With RPBE//r2SCAN+rVV10, we obtain for the removal of one surface atom as Cu(g) on initially unpassivated copper (100) surface with oxygen adsorbed to an areal density of 11.8 atoms/nm² (1.01 nm² cell) (remark: not checked against measurements; a rebuilt layer, which a real surface needn't reach; an upper bound) a removal energy at the easiest site found, with any ligands taken from the surface of 3.06 eV. Calculations on the removal of one surface atom as H2O(g) on HCl-treated amorphous InGaZnO4 (bare before treatment, 7.7 HCl/nm² adsorbed) (1.16 nm² cell) with rev-vdW-DF2//r2SCAN+rVV10 (remark: not checked against measurements; a rebuilt layer, which a real surface needn't reach; an upper bound; one patch of a glass that a learned potential made) yield a removal energy at the easiest site found, with any ligands taken from the surface of 1.60 eV. Calculations on the removal of one surface atom as CH4(g) on 4H-SiC(0001), with one H on each top Si atom, after adsorbing 2.0 H per nm² (0.98 nm² cell) with r2SCAN+rVV10 (remark: not checked against measurements; a rebuilt layer, which a real surface needn't reach; an upper bound; on the hexagonally stacked one of this polytype's two terraces) yield a removal energy at the easiest site found, with any ligands taken from the surface of 3.34 eV. Calculations on the removal of one surface atom as AlO(g) on initially bare Al(111), after adsorbing 7.3 O per nm² (0.83 nm² cell) with RPBE//r2SCAN+rVV10 (remark: not checked against measurements; an upper bound) yield a removal energy at the easiest site found, with any ligands taken from the surface of 5.51 eV. Calculations on the removal of one surface atom as IrH(g) on initially unpassivated iridium (111) surface with hydrogen adsorbed to an areal density of 23.6 atoms/nm² (0.76 nm² cell) with rev-vdW-DF2//r2SCAN+rVV10 (remark: not checked against measurements; an upper bound) yield a removal energy at the easiest site found, with any ligands taken from the surface of 6.50 eV. With RPBE//r2SCAN+rVV10, we obtain for the removal of one surface atom as GeH(g) on initially bare Si0.5Ge0.5(100), with buckled dimers (p(2×2)), after adsorbing 0.8 HF per nm² (1.23 nm² cell) (remark: not checked against measurements; an upper bound; one random arrangement of the alloy) a removal energy at the easiest site found, with any ligands taken from the surface of 4.45 eV. Calculations on the removal of one surface atom as MoCl5(g) on MoS2 nanosheet one layer thick, carrying 11.5 Cl adatoms per square nanometre (1.40 nm² cell) with rev-vdW-DF2//r2SCAN+rVV10 (remark: not checked against measurements; a rebuilt layer, which a real surface needn't reach; an upper bound) yield a removal energy at the easiest site found, with any ligands taken from the surface of 1.02 eV. With r2SCAN+rVV10, we obtain for the removal of one surface atom as Ni(g) on initially bare NiAl(110), after adsorbing 1.1 O per nm² (0.92 nm² cell) (remark: not checked against measurements; an upper bound) a removal energy at the easiest site found, with any ligands taken from the surface of 5.32 eV.